Calculated properties

tantalum mononitride (P-6m2), Cd diffusion via vacancies, on N's site, paired with a vacancy of N, rich limits set by the pure elements or spontaneous vacancies, ignoring other compounds / optB86b-vdW on r2SCAN geometries (remark: the same calculation in r2SCAN missed its lab check; may not be converged with the cell's size; a structure wasn't relaxed in its final electronic state; diffusion in real samples may be far faster) / E_a for diffusion, equilibrium c_v, Ta-rich 5.02 eV / E_a for diffusion, equilibrium c_v, N-rich 7.69 eV
amorphous mixed oxide of indium, gallium and zinc in the atomic proportions 2:1:2, Zn atom (bonded to 3 O; to 4 O without the defect; 1.77 Å from the defect) at an O vacancy with one H 3.5 Å away (charge -1; as H on metal; the missing O was bonded to 2 In and 1 Zn; the metals nearest to the vacant site are In at 1.6 Å, Zn at 1.7 Å, Zn at 1.8 Å, In at 3.6 Å and Zn at 4.0 Å) / DFT-r2SCAN (remark: not checked against measurements; a learned potential made the glass; metals trap two of the electrons, and in HSE06 such forms are almost never as stable as charge +1; without the cell's charged background, about 0.2 eV higher per unit of positive charge; with the core hole its sign may differ) / Zn 1s XPS binding energy shift (initial-state approximation) referenced to the mean of all Zn sites in the defect-free film 1.21 eV / Zn 1s binding energy shift in the initial-state approximation, relative to the same atom without the defect 1.05 eV
amorphous In-Ga oxide (In:Ga = 2:1), In atom (bonded to 6 O; 3.77 Å from the defect) at an O vacancy holding two H (charge +2; as one H on metal and a hydroxyl; the missing O was bonded to 1 In and 2 Ga; nearest metals Ga at 2.0 Å, Ga at 2.1 Å, In at 2.4 Å, In at 3.0 Å and Ga at 3.7 Å) / DFT-r2SCAN (remark: such values missed their lab check, which had only other elements; a learned potential made the glass) / ¹¹⁵In NMR quadrupolar coupling parameter C_Q 191 MHz / quadrupolar asymmetry parameter η_Q 0.88
magnesia, Zr substitutional on Mg (Zr_Mg), charge 0, spin 1, about D4h symmetry, nucleus: O with 5 Mg at 2.02 to 2.14 Å and 1 Zr at 2.21 Å, 2.21 Å from the atom with the most spin, mean of 4 alike / DFT-HSE06 / smallest-magnitude principal value of the ¹⁷O hyperfine tensor 3.58 MHz / oxygen-17 hyperfine interaction tensor eigenvalue with the middle absolute value 4.07 MHz / largest-magnitude principal value of the ¹⁷O hyperfine tensor -6.36 MHz / core-polarisation term of the isotropic ¹⁷O HFCC 1.60 MHz
ZrB2/o-Hf0.5Zr0.5O2/ZrB2 stack in short circuit ((001)-oriented Pca2_1 film, Zr-terminated (0001) electrodes), 8 cation planes thick, ordered alloy, AlB2-type ZrB2 strained to fit the film, abrupt single-domain model, polarization counted from cubic fluorite, polarized from bottom to top, with one O moved from the film's outermost layer into the electrode at the bottom interface, one per 79 Å², neutral cell / r2SCAN+rVV10 (remark: not checked against measurements; the film became distorted at an interface) / nearest Zr-to-vacancy distance (relaxed) 2.15 Å / nearest O-to-vacancy distance (relaxed) 2.59 Å / nearest Hf-to-vacancy distance (relaxed) 2.11 Å / relaxed nearest-neighbour distance from the displaced O to Zr 1.99 Å / relaxed nearest-neighbour distance from the displaced O to B 1.44 Å
gallium(II) selenide (P63/mmc), (0001) face, β-GaS-type structure, 16.1 Å slab, relaxed in the 1×1 cell, cut between atomic planes 3.31 Å apart, with Se outermost on both sides / r2SCAN+rVV10 (remark: on a k-mesh that may miss the band edges) / computed energy gap of the slab with surface states taken into account 2.02 eV
ordered In0.5Al0.5P (P-4m2), C substitutional on In (C_In), with the pure elements as reservoirs / r2SCAN with HSE06 band edges (remark: not checked against measurements) / E_form (E_F at midgap) 4.81 eV / lowest-formation-energy charge state at midgap 1 e
HfO2(-111) (monoclinic, clean surface), band of the Hf-Cl stretch of Cl bonded to Hf (one mode per cell) at the reacting site before the step HfCl3* → HfCl2* + Cl* (earlier: HfCl4 dissociates at its bond to Cl), 1.3 nm² cell / rev-vdW-DF2 (remark: not checked against measurements) / surface-normal component of the infrared intensity per cell 30 km/mol
ZrSiO4 (I41/amd), vacancy of Si, charge 0, spin 1, about C1 symmetry, nucleus: O with 1 Si at 1.63 Å and 2 Zr at 2.16 to 2.24 Å, 3.32 Å from the atom with the most spin / DD-PBE0 on HSE06 geometries (remark: a lower, rearranged state exists; the state is in doubt) / a_iso(¹⁷O) -1.51 MHz / uniaxial hyperfine constant b of the oxygen-17 nucleus (A∥ = a + 2b) -1.32 MHz / C_Q(¹⁷O) -2.59 MHz / net spin within the atom's Voronoi cell 0.012 electrons
one Ar atom on free-standing monolayer 1H-WS2 with a vacancy of one W and three of its S neighbours (cut from the upper face), at the transition state for passing through / r2SCAN+rVV10 (remark: the defect has reconstructed, with an atom moved to another site; within the noise) / frozen-sheet imaginary wave number ν̃‡ along the reaction coordinate 46 cm-1
rhenium (P63/mmc), unsupported (0001) film with a thickness of 0.89 nm, made, 4 atomic layers, 300 K, current along [1-100] / PBEsol on rescaled r2SCAN geometries (remark: not checked against measurements) / Sharvin conductance per unit width with E_F shifted by -0.2 eV 16.9 G₀/nm / Sharvin conductance per unit width with E_F shifted by -0.1 eV 16.0 G₀/nm / Sharvin conductance per unit width with E_F shifted by +0.1 eV 12.6 G₀/nm / Sharvin conductance per unit width with E_F shifted by +0.2 eV 12.5 G₀/nm
Langmuir–Hinshelwood step Ir(acac)3* + O* → Ir(acac)2* + CH3C(O)2CHC(CH3)O* over Ir(100), acac: acetylacetonate / rev-vdW-DF2 (remark: this method puts whole depositions too far uphill) / reaction energy for separately adsorbed reactants and products -1.99 eV
a free-standing (101) film of 6 cation layers cut from anatase (I41/amd) TiO2, 2×1 cell, bare, doped with 1 Y for Ti and 1 interstitial H per 39 Å² cell, dopants in the second cation layer / r2SCAN+rVV10 (remark: not checked against measurements) / average bond-vector distortion on doping, cation layer 1 counted from the dopant side 0.14 Å / average bond-vector distortion on doping, cation layer 2 counted from the dopant side 0.23 Å / average bond-vector distortion on doping, cation layer 3 counted from the dopant side 0.06 Å / average bond-vector distortion on doping, cation layer 4 counted from the dopant side 0.03 Å / average bond-vector distortion on doping, cation layer 5 counted from the dopant side 0.01 Å / average bond-vector distortion on doping, cation layer 6 counted from the dopant side 0.01 Å
a free-standing (100) film of 6 cation layers cut from polar orthorhombic (Pca21) Hf0.5Zr0.5O2, polar axis c, Hf and Zr in alternate planes, 1×2 cell, bare, doped with 1 Mg for Hf and 1 O vacancy per 51 Å² cell, dopants in the middle layers / r2SCAN+rVV10 (remark: not checked against measurements; the doped film is only metastable) / average bond-vector distortion on doping, cation layer 1 counted from the higher-vacuum-level face of the undoped film 0.32 Å / average bond-vector distortion on doping, cation layer 2 counted from the higher-vacuum-level face of the undoped film 0.39 Å / average bond-vector distortion on doping, cation layer 3 counted from the higher-vacuum-level face of the undoped film 0.34 Å / average bond-vector distortion on doping, cation layer 4 counted from the higher-vacuum-level face of the undoped film 0.07 Å / average bond-vector distortion on doping, cation layer 5 counted from the higher-vacuum-level face of the undoped film 0.03 Å / average bond-vector distortion on doping, cation layer 6 counted from the higher-vacuum-level face of the undoped film 0.01 Å
amorphous mixed oxide of indium, gallium and zinc in the atomic proportions 2:1:3, In atom (neighbours O at 2.06, 2.08, 2.16, 2.25 and 2.40 Å; nearest metal Zn at 3.23 Å; 2.36 Å from the defect) at interstitial H (charge +1; as a hydroxyl; nearest metals In at 2.4 Å, Zn at 2.4 Å, Zn at 2.5 Å, Zn at 2.6 Å and Zn at 2.7 Å) / LAK on r2SCAN geometries (remark: such values missed their lab check, which had only other elements; a learned potential made the glass) / ¹¹⁵In NMR quadrupolar coupling parameter C_Q -219 MHz / quadrupolar asymmetry parameter η_Q 0.88
Si(100)-(2×1) with 0.5 ML OH and 0.5 ML H (one of each on every dimer, OH all on one side of the row), band of the bend of OH bonded to Si (mixed with the Si-O stretch of OH bonded to Si; motion of the slab's own bonds; one mode per cell) at the reacting site after the step O-H* + HfCl4 → O-HfCl3* + HCl, 1.2 nm² cell / r2SCAN+rVV10 (remark: the product may have lower forms) / harmonic frequency 888 cm-1
ordered Mg0.25Zn0.75Se (P-43m), Sn substitutional on Mg (Sn_Mg), an ordered alloy / DFT-HSE06 / zero-phonon line for hole capture in charge state +1 1.44 eV / Franck–Condon relaxation energy on hole trapping by the +1 charge state 0.54 eV / average phonon energy for hole capture in charge state +1 21 meV / lower limit on the Huang–Rhys factor for hole capture by a center of charge +1 25.0 / classical activation energy for non-radiative capture of a hole by the defect with charge +1 0.39 eV / emission peak energy for radiative hole capture in charge state +1 0.91 eV
amorphous Ga-Zn oxide (Ga:Zn = 1:5), Zn atom (bonded to 4 O at 1.89 to 2.03 Å), defect-free, quenched sample 6 / DFT-r2SCAN (remark: such values missed their lab check; a learned potential made the glass) / ⁶⁷Zn C_Q -21.8 MHz / quadrupolar asymmetry parameter η_Q 0.74
Al3Sc (Pm-3m), L12 structure, under a constant hydrostatic pressure of 8 GPa, in shear on (111) along [11-2], other stresses relaxed, stress and strain counted from the hydrostatic state / DFT-r2SCAN / minimum acoustic wave modulus ρv_min² (17.5% shear strain) 9.0 GPa
In2O3 (Ia-3) doped on In sites at an atomic ratio Se/(Se + In) = 6.25% (1.9×10²¹ cm⁻³), periodic array of neutral dopants, site beside 6 O, at the undoped r2SCAN lattice, site symmetry 1, no spin-orbit coupling / HSE06 on r2SCAN geometries (remark: not checked against measurements; another form is close in energy, and other methods may prefer it) / energy of the lowest VBM-derived level in the doped crystal relative to the undoped VBM -0.246 eV / spectral weight (SW) of the lowest of the levels split from the top of the valence band 12 % / change in energy with doping of the next-to-lowest level arising from valence band edge splitting 0.010 eV / spectral weight of the second-lowest sublevel of the split valence band edge 46 %
gallium(III) nitride, pair made of a B substitutional on Ga and a F interstitial (B_Ga–F_i), charge -1, C3v symmetry, local vibrational mode: the 3rd highest of 7, mostly of atoms other than the defect's F and B, 2-fold degenerate / HSE06 at r2SCAN's lattice / harmonic vibrational frequency 799 cm-1
the reaction CH3OH* → CH2OH* + H* on Ru(10-15) precovered with 5.9 C2H5 per nm², 1.35 nm² cell / r2SCAN+rVV10//rev-vdW-DF2 (remark: the same calculation in rev-vdW-DF2 missed its lab check on clean surfaces' barriers; the layer rearranges into a higher form than its reference, and a lower one may exist; the layer rearranges into a lower form than its reference; the layer has a lower arrangement that the search missed; the barrier may be too high, as the path starts above the reactants' lowest state; the search may have missed a lower arrangement of the layer) / reverse E_a relative to isolated adsorbed products 1.17 eV
o-phase Hf0.5Zr0.5O2(100) on an amorphous SiO2 layer, O atom (bonded to 1 Si at 1.65 Å, 1 Zr at 2.07 Å and 1 Hf at 2.47 Å; 3.6 Å from the defect's centre; at the interface) at an O vacancy with added 2 H (charge +2; 0.7 Å into the amorphous SiO2 from the interface) in a stack / DFT-HSE06 (remark: one small model of the interface; the alloy is an ordered stand-in; includes a wider rearrangement of the stack) / q_O (IAO, ground state) -0.87 e
heavily doped InGaZnO4 (R3m) in which 1.4×10²¹ germanium atoms per cm³ replace 11.1% of the zinc atoms, crystal with Ga and Zn in separate layers, periodic array of neutral dopants, at the undoped r2SCAN lattice, site symmetry m, no spin-orbit coupling / TASK on r2SCAN geometries (remark: not checked against measurements) / host-core-aligned shift of the valence band maximum (VBM) with doping -0.175 eV / VBM spectral weight 73 % / Ge share of the VB edge 0.1 % / energy shift of the bottom of the conduction band on doping, with the cores of the host atoms lined up -0.265 eV / retained spectral weight at the conduction band minimum (CBM) 96 % / Ge share of the CB edge 2.7 %
amorphous In-Ga oxide (In:Ga = 1:1), O atom (bonded to 2 In and 1 Ga; 2.61 Å from the defect) at an O vacancy with one H 2.4 Å away (charge -1; as H on metal; the missing O was bonded to 1 In and 2 Ga; the metals nearest to the vacant site are Ga at 1.3 Å, In at 1.9 Å, Ga at 2.2 Å, Ga at 3.6 Å and In at 3.6 Å) / DFT-r2SCAN (remark: such values missed their lab check; a learned potential made the glass; metals trap two of the electrons, and in HSE06 such forms are almost never as stable as charge +1) / ¹⁷O C_Q 3.63 MHz / quadrupolar asymmetry parameter η_Q 0.34
MgSiO3 glass, reaction Si-O + HBr → Si-Br + H-O of one molecule with one Si-O bond, at one 1.64 Å bond picked for a low transition state, with the attacked Si bonded to 4 O, and the leaving O to 2 Si and 1 Mg at angles of 124° and 130° to the bond / rev-vdW-DF2 on r2SCAN+rVV10 geometries (remark: barely checked against measurements; a learned potential made the glass; other bonds change too; probably about 0.2 eV too low, to judge by coupled cluster on molecules; the search is unsure in glasses with a metal; includes the molecule's move from another atom, where it may react more easily) / activation barrier ΔE‡ referenced to the molecule's most stable precursor state at the bond 0.71 eV
one additional Ir atom in an amorphous SiO2 network carrying one OH group per six Si atoms, mean over cells' lowest sites / DFT-r2SCAN (remark: not checked against measurements; the glass is a bond-switching model; inside a band) / triple donor level (3+/2+) above E_v -0.47 eV
bare InAs(110) surface, reaction Bi(CH3)3(g) → Bi(CH3)2* + CH3* (dissociative adsorption; Bi(CH3)2 goes to the As atom and CH3 to the In atom) at two bonded surface atoms (bare In and bare As), 1.57 nm² cell / r2SCAN+rVV10 / change in activation energy on including ZPE, with the adsorbed state as the initial state -0.04 eV / zero-point correction to E_TS, with the separated reactants as the zero of energy 0.00 eV / change in zero-point energy on adsorption, before reaction 0.04 eV / zero-point correction to ΔE_rxn, from the separated reactants to the product 0.01 eV
the reaction Pt(CH3)2(CO)* → Pt(CH3)2* + CO* on Pt(111) / optB88-vdW//rev-vdW-DF2 (remark: this method puts whole depositions too far uphill) / reaction energy for separately adsorbed reactants and products -0.21 eV
reaction Ru(C6H6)(chd)* → Ru(chd)* + C6H6* on Al-terminated RuAl(100) precovered with 16.1 H per nm², 1.61 nm² cell, chd: 1,3-cyclohexadiene / r2SCAN+rVV10//rev-vdW-DF2 (remark: the same calculation in rev-vdW-DF2 missed its lab check on clean surfaces' barriers; DFT didn't follow the whole path) / activation barrier relative to the adsorbed reactant 1.26 eV
bare α-Al2O3(0001), S atom (in F3S; bonded to 3 F, and to O of the surface) of reacted SF4 (split into F3S (on O) and F (on Al)), coverage 0.73 per nm² / r2SCAN ΔSCF on r2SCAN+rVV10 geometries (remark: its lab check passed, but had no case like this; other products may be lower; less sure, as electrons probably drifted into a level that the hole pulls down; functionals disagree widely) / S 2p3/2 core ionization energy (relative to the vacuum level of the surface with no adsorbate, calibrated using one experimental peak) 174.97 eV
AlAs (F-43m) with Ge on 3.12% of the As sites (6.8×10²⁰ cm⁻³), periodic array of neutral dopants, at the undoped r2SCAN lattice, no spin-orbit coupling / LAK on r2SCAN geometries (remark: not checked against measurements) / mean energy of the minority-spin Ge p level in the valence band (above the valence band edge) -0.350 eV / bottom of the minority-spin Ge p level in the valence band (above the valence band edge) -0.54 eV / top of the minority-spin Ge p level in the valence band (above the valence band edge) -0.15 eV / filling of the minority-spin Ge p level in the valence band 98 % / share on Ge of the minority-spin Ge p level in the valence band 28 %